{"compound": "4H-silicon carbide", "system": "silicon–oxygen defect pair (Si_C–O_C), polytype: 4H, defect charge: +1, total spin: 1/2, sites: hexagonal C and quasi-cubic C, approx. defect point group: Cs", "method": "HSE06", "remark": "this charge is never the stable one", "total spin population on the C atoms [electrons]": 0.19, "total spin population on the O atoms [electrons]": 0.10, "total spin population on the Si atoms [electrons]": 0.70}